Within DFT (r2SCAN), SrZnO2 (strontium zinc oxide) in Pnma is found to have a temperature derivative of thermal pressure in the a direction at 300 K of 2.8 MPa/K, a thermal pressure coefficient along the b axis at 300 K of 3.8 MPa/K and a compressive thermal stress along c per unit temperature rise in a fixed cell at 300 K of 4.0 MPa/K.

weberite-type Y3TaO7 in C2221 was studied in DFT (r2SCAN), where its temperature derivative of thermal pressure in the a direction at 300 K equals 0.68 MPa/K, its thermal pressure coefficient along the b axis at 300 K equals 2.7 MPa/K and its compressive thermal stress along c per unit temperature rise in a fixed cell at 300 K equals 4.0 MPa/K.

ε-Ag3Sn in Pmmn was studied in DFT (r2SCAN), where its temperature derivative of thermal pressure in the a direction at 300 K equals 6.2 MPa/K, its thermal pressure coefficient along the b axis at 300 K equals 6.4 MPa/K and its compressive thermal stress along c per unit temperature rise in a fixed cell at 300 K equals 6.1 MPa/K.

Zn2TiO4 in P4322 was studied in DFT (r2SCAN), where its temperature derivative of thermal pressure in the a direction at 300 K equals 4.5 MPa/K, its thermal pressure coefficient along the b axis at 300 K equals 4.5 MPa/K and its compressive thermal stress along c per unit temperature rise in a fixed cell at 300 K equals 4.5 MPa/K.

Within DFT (r2SCAN), SrPd2Si2 in I4/mmm is found to have a temperature derivative of thermal pressure in the a direction at 300 K of 4.4 MPa/K, a thermal pressure coefficient along the b axis at 300 K of 4.4 MPa/K and a compressive thermal stress along c per unit temperature rise in a fixed cell at 300 K of 3.1 MPa/K.

Gd3ScO6 (gadolinium scandium oxide) in R-3 was studied in DFT (r2SCAN), where its temperature derivative of thermal pressure in the a direction at 300 K equals 3.2 MPa/K, its thermal pressure coefficient along the b axis at 300 K equals 3.2 MPa/K and its compressive thermal stress along c per unit temperature rise in a fixed cell at 300 K equals 2.7 MPa/K.

Within r2SCAN+rVV10, AgCd2InS4 (silver cadmium indium sulfide) in I-42m is found to have a temperature derivative of thermal pressure in the a direction at 300 K of 0.61 MPa/K, a thermal pressure coefficient along the b axis at 300 K of 0.61 MPa/K and a compressive thermal stress along c per unit temperature rise in a fixed cell at 300 K of 0.53 MPa/K.

Within DFT (r2SCAN), chalcopyrite CuBSe2 is found to have a temperature derivative of thermal pressure in the a direction at 300 K of 3.0 MPa/K, a thermal pressure coefficient along the b axis at 300 K of 3.0 MPa/K and a compressive thermal stress along c per unit temperature rise in a fixed cell at 300 K of 2.1 MPa/K.

Bi2In4S9 (bismuth indium sulfide) in P-3c1 was studied in DFT (r2SCAN), where its temperature derivative of thermal pressure in the a direction at 300 K equals 2.2 MPa/K, its thermal pressure coefficient along the b axis at 300 K equals 2.2 MPa/K and its compressive thermal stress along c per unit temperature rise in a fixed cell at 300 K equals 2.3 MPa/K.

HfZrO4 (hafnium zirconium oxide) in Cmmm was studied in DFT (r2SCAN), where its temperature derivative of thermal pressure in the a direction at 300 K equals 1.7 MPa/K, its thermal pressure coefficient along the b axis at 300 K equals 1.9 MPa/K and its compressive thermal stress along c per unit temperature rise in a fixed cell at 300 K equals 3.2 MPa/K.

orthorhombic ZnSiN2 in Pna21 was studied in DFT (r2SCAN), where its temperature derivative of thermal pressure in the a direction at 300 K equals 2.5 MPa/K, its thermal pressure coefficient along the b axis at 300 K equals 3.0 MPa/K and its compressive thermal stress along c per unit temperature rise in a fixed cell at 300 K equals 2.5 MPa/K.

Within r2SCAN+U, YCoO3 (yttrium cobalt oxide) in Pnma is found to have a temperature derivative of thermal pressure in the a direction at 300 K of 3.1 MPa/K, a thermal pressure coefficient along the b axis at 300 K of 4.9 MPa/K and a compressive thermal stress along c per unit temperature rise in a fixed cell at 300 K of 4.5 MPa/K.

Within DFT (r2SCAN), Zr5Ge3 in P63/mcm is found to have a temperature derivative of thermal pressure in the a direction at 300 K of 2.5 MPa/K, a thermal pressure coefficient along the b axis at 300 K of 2.5 MPa/K and a compressive thermal stress along c per unit temperature rise in a fixed cell at 300 K of 3.7 MPa/K.

Within DFT (r2SCAN), BaRu2O6 in P-31m is found to have a temperature derivative of thermal pressure in the a direction at 300 K of 0.83 MPa/K, a thermal pressure coefficient along the b axis at 300 K of 0.83 MPa/K and a compressive thermal stress along c per unit temperature rise in a fixed cell at 300 K of 1.2 MPa/K.

Ti4GeSi7 in I212121 was studied in DFT (r2SCAN), where its temperature derivative of thermal pressure in the a direction at 300 K equals 3.8 MPa/K, its thermal pressure coefficient along the b axis at 300 K equals 4.3 MPa/K and its compressive thermal stress along c per unit temperature rise in a fixed cell at 300 K equals 4.2 MPa/K.

D019 Ti3Al was studied in DFT (r2SCAN), where its temperature derivative of thermal pressure in the a direction at 300 K equals 3.0 MPa/K, its thermal pressure coefficient along the b axis at 300 K equals 3.0 MPa/K and its compressive thermal stress along c per unit temperature rise in a fixed cell at 300 K equals 2.8 MPa/K.

Within DFT (r2SCAN), ThCr2Si2-type SmIr2Si2 is found to have a temperature derivative of thermal pressure in the a direction at 300 K of 3.8 MPa/K, a thermal pressure coefficient along the b axis at 300 K of 3.8 MPa/K and a compressive thermal stress along c per unit temperature rise in a fixed cell at 300 K of 3.6 MPa/K.

Within DFT (r2SCAN), Ba2MnZn2As2O2 in I4/mmm is found to have a temperature derivative of thermal pressure in the a direction at 300 K of 3.5 MPa/K, a thermal pressure coefficient along the b axis at 300 K of 3.5 MPa/K and a compressive thermal stress along c per unit temperature rise in a fixed cell at 300 K of 2.6 MPa/K.

intermetallic Co3Pt5 in P4/mmm was studied in DFT (r2SCAN), where its temperature derivative of thermal pressure in the a direction at 300 K equals 7.8 MPa/K, its thermal pressure coefficient along the b axis at 300 K equals 7.8 MPa/K and its compressive thermal stress along c per unit temperature rise in a fixed cell at 300 K equals 7.3 MPa/K.

Within DFT (r2SCAN), Ru7IrO16 (ruthenium iridium oxide) in Immm is found to have a temperature derivative of thermal pressure in the a direction at 300 K of 3.5 MPa/K, a thermal pressure coefficient along the b axis at 300 K of 3.5 MPa/K and a compressive thermal stress along c per unit temperature rise in a fixed cell at 300 K of 2.3 MPa/K.

Within DFT (r2SCAN), LiNbO3-type ZnTiO3 is found to have a temperature derivative of thermal pressure in the a direction at 300 K of 4.9 MPa/K, a thermal pressure coefficient along the b axis at 300 K of 4.9 MPa/K and a compressive thermal stress along c per unit temperature rise in a fixed cell at 300 K of 3.7 MPa/K.

Within DFT (r2SCAN), GaAl3O6 in R-3 is found to have a temperature derivative of thermal pressure in the a direction at 300 K of 4.3 MPa/K, a thermal pressure coefficient along the b axis at 300 K of 4.3 MPa/K and a compressive thermal stress along c per unit temperature rise in a fixed cell at 300 K of 4.4 MPa/K.

Within DFT (r2SCAN), YNi2B2C in I4/mmm is found to have a temperature derivative of thermal pressure in the a direction at 300 K of 5.1 MPa/K, a thermal pressure coefficient along the b axis at 300 K of 5.1 MPa/K and a compressive thermal stress along c per unit temperature rise in a fixed cell at 300 K of 3.1 MPa/K.

CuAu-ordered GaAlAs2 in P-4m2 was studied in DFT (r2SCAN), where its temperature derivative of thermal pressure in the a direction at 300 K equals 1.2 MPa/K, its thermal pressure coefficient along the b axis at 300 K equals 1.2 MPa/K and its compressive thermal stress along c per unit temperature rise in a fixed cell at 300 K equals 1.2 MPa/K.

Within DFT (r2SCAN), alpha-BeO is found to have a temperature derivative of thermal pressure in the a direction at 300 K of 3.2 MPa/K, a thermal pressure coefficient along the b axis at 300 K of 3.2 MPa/K and a compressive thermal stress along c per unit temperature rise in a fixed cell at 300 K of 2.9 MPa/K.